monoclinic AgVAsO6 (C2/c) by DFT (r2SCAN) -> volume 11.2 Å³ per atom